Calculated properties

Compound & Space group & Theory & Calculated band gap by G0W0, before the exciton [eV] \\
\hline
MoHgO$_{4}$ & C2/c, No. 15 & G0W0 from r²SCAN, before the exciton & 4.02 \\
double perovskite WMgBa$_{2}$O$_{6}$ & - & G0W0 from r²SCAN, before the exciton & 4.77 \\
Al$_{2}$SrSiO$_{3}$N$_{2}$ & P2$_{1}$2$_{1}$2$_{1}$, No. 19 & G0W0 from r²SCAN, before the exciton & 6.31 \\
RaSiO3 & P-1 & G0W0 from r²SCAN, before the exciton & 6.56 \\
CdMg$_{2}$Se$_{3}$ & Cc, No. 9 & G0W0 from r²SCAN, before the exciton & 3.51 \\
TiMg$_{4}$N$_{4}$ & P-1, No. 2 & G0W0 from r²SCAN, before the exciton & 3.02 \\
BeCaO$_{2}$ & P3$_{1}$21, No. 152 & G0W0 from r²SCAN, before the exciton & 7.92 \\
Be$_{3}$ZnSe$_{4}$ & I-42m, No. 121 & G0W0 from r²SCAN, before the exciton & 4.18 \\
Rb6Si2O7 & P21/c & G0W0 from r²SCAN, before the exciton & 6.17 \\
SnAlAgSe$_{4}$ & I-4, No. 82 & G0W0 from r²SCAN, before the exciton & 2.34 \\
GaTeCl & Pnnm, No. 58 & G0W0 from r²SCAN, before the exciton & 3.40 \\
Ga$_{6}$Sr$_{5}$O$_{14}$ & P2$_{1}$/c, No. 14 & G0W0 from r²SCAN, before the exciton & 5.62 \\